DFT results

At the r2SCAN+rVV10 level, a (100) slab of ZnCd7Te8 [F-43m] shows a surface energy γ of 0.45 J m-2.
According to r2SCAN, a (221) slab of IrNb6Li [Pm-3] has a surface energy γ of 2.40 J m-2.
According to r2SCAN, GaNi4Zr4Ge2As [R3m] has a bulk modulus K of 145 GPa.
At the r2SCAN+U level, Mo6ScSm7O30 [R-3] (remark: 4f levels left out) shows a calculated E_g of 2.70 eV.